Simulation summary

- B2Te3 (R-3c, No. 167): HSE06@PBE theoretical smallest valence-to-conduction band gap at the same k-point 0.970 eV